Calculated properties

r²SCAN gives hexagonal Pd3Pt3In2Ge (P-62m) a G of 29 GPa and a Young's modulus of elasticity of 81 GPa. r²SCAN predicts that rhombohedral Pd5Ag2CdSn2 (R-3m) has a G of 25 GPa and a Young's modulus of elasticity of 71 GPa. r²SCAN+rVV10 predicts that Ca2BeWN4 (C2) has a G of 37 GPa and a Young's modulus of elasticity of 101 GPa. PBE gives L10 NbIr a G of 106.7 GPa and a Young's modulus of elasticity of 282 GPa. Experimentally, NbIr (P4/mmm) has a Young's modulus of 268 GPa (L1_0). r²SCAN predicts that Mn2(CN2)N (R-3m) has a G of 45 GPa and a Young's modulus of elasticity of 121 GPa. r²SCAN predicts that orthorhombic U2ReOs2 (Cmcm) has a G of 92 GPa and a Young's modulus of elasticity of 241 GPa. r²SCAN gives orthorhombic NiPd2Te2 (Ibam) a G of 28 GPa and a Young's modulus of elasticity of 76 GPa. r²SCAN predicts that filled skutterudite SmFe4P12 has a G of 128.8 GPa and a Young's modulus of elasticity of 307 GPa. r²SCAN predicts that orthorhombic TaOsSi (Pnma) has a G of 124.8 GPa and a Young's modulus of elasticity of 326 GPa. r²SCAN predicts that Na3NbO4 (P2/c) has a G of 50.5 GPa and a Young's modulus of elasticity of 124 GPa. PBE predicts that monoclinic Dy3Re2B10 (P2/m) has a G of 179 GPa and a Young's modulus of elasticity of 420 GPa. r²SCAN+rVV10 gives Cs2NaVO4 (P21/m) a G of 18 GPa and a Young's modulus of elasticity of 47 GPa. r²SCAN predicts that tetragonal LiTcGe4 (I4/mcm) (ISPIN = 1) has a G of 52 GPa and a Young's modulus of elasticity of 125 GPa. r²SCAN gives cubic Zr3Tl (Pm-3n) a G of 55 GPa and a Young's modulus of elasticity of 141 GPa. r²SCAN predicts that tetragonal PaAs2 (P4/nmm) has a G of 63 GPa and a Young's modulus of elasticity of 160 GPa. PBE gives orthorhombic dichromium boride a G of 184 GPa and a Young's modulus of elasticity of 457 GPa. r²SCAN predicts that orthorhombic YPtHg (Pnma) has a G of 30 GPa and a Young's modulus of elasticity of 83 GPa. r²SCAN predicts that hexagonal ThIrGa (P-62m) has a G of 49 GPa and a Young's modulus of elasticity of 131 GPa. r²SCAN gives LuWB4 (Cmmm) a G of 202 GPa and a Young's modulus of elasticity of 472 GPa. r²SCAN predicts that GdScTiB6 (P6mm) has a G of 200.1 GPa and a Young's modulus of elasticity of 449 GPa. r²SCAN+rVV10 predicts that cubic Li2EuPb (Fm-3m) has a G of 27.1 GPa and a Young's modulus of elasticity of 64 GPa. PBE gives hexagonal ScFeC (P-62m) a G of 120 GPa and a Young's modulus of elasticity of 301 GPa. r²SCAN+rVV10 predicts that hexagonal RbBiMgPdO6 (P6322) has a G of 26 GPa and a Young's modulus of elasticity of 68 GPa. r²SCAN+rVV10 predicts that trigonal B6As3S (P-3m1) has a G of 29.3 GPa and a Young's modulus of elasticity of 73.4 GPa. r²SCAN gives cubic Mn3AuN (Pm-3m) a G of 91 GPa and a Young's modulus of elasticity of 229 GPa. r²SCAN+U predicts that Ni9Al2O12 (C2/m) has a G of 109 GPa and a Young's modulus of elasticity of 277 GPa. r²SCAN+rVV10 predicts that tetragonal ThSeS (P4/nmm) has a G of 36.1 GPa and a Young's modulus of elasticity of 95.8 GPa. r²SCAN predicts that tetragonal LiScS2 (I41/amd) has a G of 48 GPa and a Young's modulus of elasticity of 115 GPa. r²SCAN+rVV10 predicts that tetragonal PbZnTeO6 (P42nm) has a G of 64 GPa and a Young's modulus of elasticity of 171 GPa. r²SCAN predicts that monoclinic Re2Co2BeSi (C2/m) has a G of 194.8 GPa and a Young's modulus of elasticity of 485 GPa. r²SCAN gives orthorhombic NbCoGe (Pnma) a G of 111 GPa and a Young's modulus of elasticity of 284 GPa. r²SCAN gives hexagonal LaCo2Al3 (P6/mmm) a G of 67 GPa and a Young's modulus of elasticity of 164 GPa.